molybdenum (110) (clean starting surface, added fluorine coverage 1.2 nm⁻²), recoil ejection of Mo from the surface, kick along the outward normal to the Mo atom, which has 10 Mo-Mo and 1 Mo-F bonds to the surface and lies 1.48 Å below the highest atom, 0.84 nm² cell at 0 K
functional: r2SCAN molecular dynamics
remark: not checked against measurements
outward kinetic energy left to the Mo once it has escaped (estimated after a recoil of 8.21 eV): 0.21 eV
outward kinetic energy left to the Mo once it has escaped (estimated after a recoil of 8.669 eV): 0.64 eV
outward kinetic energy left to the Mo once it has escaped (estimated after a recoil of 10.1 eV): 2.03 eV